Simulation summary

crystal	space group	case	theory	result
Ba$_{19}$In$_{9}$N$_{9}$	C2/m	-	r2SCAN+rVV10	incompressibility 29 GPa
AlIn$_{3}$	R$\bar{3}$m	-	r2SCAN meta-GGA	mean atomic volume 24.0 A^3/atom
Cd$_{4}$MgSe$_{5}$	I$\bar{4}$	gap: HSE06, wavelength: 589, thickness: 500	r2SCAN with independent particles and HSE06's gap	variation of the optical absorption onset with polarisation 0.01 eV; α(589 nm) 3.55 per μm; photovoltaic efficiency limit for an absorber thickness of 500 nm 24.0 %; electronic contribution to the relative permittivity at the independent-particle level 5.68
Cu$_{3}$S$_{2}$Se$_{2}$V	Cmm2	-	r2SCAN meta-GGA	net magnetic moment μ 0.00 μ_B/atom